Simulation summary

Cd$_{2}$SeTe (P3m1) by Stillinger-Weber (force field) => volume per atom 30.7 Å³ per atom